{"compound": "Ba2Mn2O5", "space_group": "Imma", "method": "r2SCAN meta-GGA", "remark": "the magnetic order is undecided", "magnetization M [Bohr magnetons per atom]": 0.9}
{"compound": "Pr4FeSn8", "space_group": "Pmm2", "method": "r2SCAN meta-GGA", "remark": "4f moments left out", "magnetization M [Bohr magnetons per atom]": 0.0}
{"compound": "CoPt3O6", "space_group": "Cmmm", "method": "r2SCAN meta-GGA", "magnetization M [Bohr magnetons per atom]": 0.0}
{"compound": "Au2TiAl", "space_group": "Fm-3m", "method": "r2SCAN meta-GGA", "magnetization M [Bohr magnetons per atom]": 0.0}